{"compound": "BPSe₂S₂", "space_group": "#5", "method": "r²SCAN+rVV10", "mass per unit volume [g cm⁻³]": 3.54, "cohesive energy (E_coh) [eV per atom]": 3.81}